First-principles data

Within ωB97M-V//ωB97X-D3(BJ), gaseous BCl3(PH3) (name: trichloro(phosphine)boron) is found to have a Cl 3p share of the orbital emptied by vertical ionization of 70 %, a P 3p share of the orbital emptied by vertical ionization of 19 %, a P 3s share of the orbital emptied by vertical ionization of 5 % and a root-mean-square radius of the orbital emptied by vertical ionization of 2.1 Å.
Within HSE06 on r2SCAN geometries, an O atom (bonded to 3 In and 1 Zn; 3.77 Å from the defect) at an O vacancy holding two H (charge +2; as one H on metal and a hydroxyl; the missing O was bonded to 2 In and 1 Ga; nearest metals Ga at 1.8 Å, In at 2.2 Å, In at 2.4 Å, Ga at 3.4 Å and Zn at 3.5 Å) in amorphous indium gallium zinc oxide with an atomic ratio of In:Ga:Zn = 3:1:2 (remark: such values missed their lab check; a learned potential made the glass; the sign means little, as η is near 1) is found to have a quadrupole coupling C_Q of ¹⁷O of 3.04 MHz.
Within r2SCAN+rVV10, a free-standing (210) film of 5 cation layers cut from brookite (Pbca) TiO2 (indexed on a 9.2 × 5.4 × 5.1 Å cell, bare) (remark: not checked against measurements; these methods wrongly put other TiO2 phases below rutile) is found to have an energy relative to the bulk rutile (P42/mnm) phase of 239.5 meV per cation and an energy of the crystal that it was cut from relative to the bulk rutile (P42/mnm) phase of -15.8 meV per cation.
Within r2SCAN-D4//ωB97X-D3(BJ), Br⁻ formation from gaseous CBrI3 by electron-induced ion-pair dissociation, leaving CI3⁺ (remark: not checked against measurements) is found to have a thermochemical threshold energy at 0 K of 6.09 eV.
An O atom (bonded to 1 In and 3 Zn at 1.95 to 2.16 Å) in amorphous In-Zn-O with In:Zn = 1:1 (defect-free, quenched sample 4) was studied in r2SCAN with semicore states (remark: such values missed their lab check; a learned potential made the glass), where its quadrupole coupling C_Q of ¹⁷O equals 2.97 MHz.
The ligand transfer F* + NbCl5 → Cl* + NbFCl4, which hands Cl to a top Zn atom (originally bonded to 4 F and 1 O) on fluorinated wurtzite ZnO(10-10), with 11.9 F per nm² (1.34 nm² cell) was studied in HSE06-D3(BJ)//r2SCAN+rVV10 (remark: not checked against measurements; the surface is metastable, as it has a lower form), where its reaction energy (from the separated reactants to the separated products) equals -0.78 eV, its reaction energy (from the separated reactants to the adsorbed products, before desorption) equals -1.86 eV and its desorption energy of the gaseous product equals 1.08 eV.
Within PBEsol on rescaled r2SCAN geometries, the V_Ru–H complex in ruthenium oxide (P4_2/mnm, #136) (H next to 1 O, including the vacancy's formation, H taken from H2 gas, removed Ru referred to the pure element) (remark: not checked against measurements; run without spin, though r2SCAN would give the crystal moments) is found to have a solution energy (without zero-point energy) of 1.63 eV.
the gas-phase reaction BCl2(acac) → BCl2 + acac (acac: acetylacetonato) was studied in PBE0-D3(BJ) (remark: not checked against measurements), where its bond dissociation enthalpy at 298 K equals 550.1 kJ/mol and its reaction entropy at 298 K and 1 bar equals 218 J/(mol K).
Within HSE06 at r2SCAN's lattice, a vacancy of O next to interstitial H in InGaZnO4 (P2/m) (Ga and Zn ordered in rows, charge +1, Cs symmetry, local vibrational mode: the 2nd highest of 3) is found to have a harmonic wavenumber (84-site cell, one k-point) of 902 cm-1.
Within HSE06 ΔSCF on r2SCAN geometries, an O atom (neighbours Ga at 1.85 Å (which has 4 O), Ga at 2.02 Å (5 O), In at 2.04 Å (4 O); 2.77 Å from the defect) at interstitial H (charge -1; as H on metal; nearest metals In at 1.8 Å, In at 2.2 Å, Ga at 2.6 Å, In at 2.8 Å and In at 3.4 Å) in amorphous indium gallium zinc oxide with an atomic ratio of In:Ga:Zn = 3:1:1 (remark: not checked against measurements; a learned potential made the glass; usually not the lowest form at this charge; includes a lasting rearrangement of the glass; without the cell's charged background, about 0.2 eV higher per unit of positive charge) is found to have a core-level O 1s binding-energy shift (relative to its element's mean in the defect-free film) of -0.15 eV.
Mo_C in 3C-silicon carbide (F-43m, #216) (charge +2, Mo relaxed off the site, no free-carrier scattering, 1e20 defects/cm³) was studied in PBEsol (partly with r2SCAN force constants) + T-matrix and Boltzmann transport (remark: the same calculation in r2SCAN missed its lab check on dopants that give free carriers; the defect's scattering is probably a little low; may not be converged in the phonon mesh; from a small supercell, whose images affect the defect strongly), where its lattice thermal conductivity at 300 K (with only the defect's force-constant change) equals 192 W/(m K).
Within r2SCAN+rVV10, polar o-Hf0.5Zr0.5O2 with 6.25% of the cations replaced by Ti (clamped to the polar phase's (001) plane at +2% biaxial strain, in its own lowest orientation, one quasi-random Hf15Zr15Ti2O64 cell) is found to have a volume per cation site of 34.03 Å³ and a mean in-plane stress (positive if tensile) of 5.3 GPa.
Within r²SCAN, H_i in rock-salt magnesia (charge -1, Td symmetry, atom: the defect's H, with 4 Mg and 4 O as neighbours) is found to have a single-atom (Einstein) wavenumber (stiffest axis, with all other atoms held) of 1711 cm-1, a single-atom (Einstein) wavenumber (middle axis, with all other atoms held) of 1710 cm-1 and a single-atom (Einstein) wavenumber (softest axis, with all other atoms held) of 1709 cm-1.
Within HSE06-D3(BJ)//r2SCAN+rVV10, the reaction O-H* + MoO2Cl2 → O-MoO2Cl* + HCl at a full inhibitor layer of acetic acid (bound by AcOH + OH* → C2H3O2* + H2O; 3.9 per nm²), less one molecule per cell, on a-Ta2O5 with a surface OH coverage of 4.7 per nm² (1.27 nm² cell) (remark: not checked against measurements; one patch of a glass that a learned potential made; other bonds change too; the slab has a lower form) is found to have a reaction energy (from the separated reactants to the adsorbed products) of -1.06 eV and a reaction energy (from the separated reactants to the separated products) of -0.84 eV.
Within r²SCAN, interstitial H paired with Mg substituting for Cu in copper (Fm-3m, #225) (108-site supercell, 3.09 Å apart, sharing 3 host neighbours, H beside 6 Cu) is found to have a change in the relaxation volume on pairing of 0.3 Å³, a largest displacement of a host atom of 0.07 Å, a Bader charge of Mg of 1.53 e, a shortest Mg-Cu distance of 2.57 Å, a displacement of Mg off the lattice site of 0.02 Å and a Bader charge of H of -0.28 e.
Within RPBE//rev-vdW-DF2, the elementary step C2H5* + * → CH3CH* + H* on NiSi2(111) with Si termination is found to have an activation barrier from the adsorbed reactant of 1.97 eV.